Simulation summary

ScAl [Pm-3m, cubic], vacancy-mediated Cu diffusion, Al-site substitutional–vacancy pair, vacancy also on the Al site / r²SCAN / Bader charge of Cu (at the transition state): -2.04 e / magnetic moment of Cu (at the transition state): 0 μB / relaxation volume (at the transition state): 7.6 Å³ / shortest Cu-Al distance (at the transition state): 2.38 Å / shortest Cu-Sc distance (at the transition state): 2.82 Å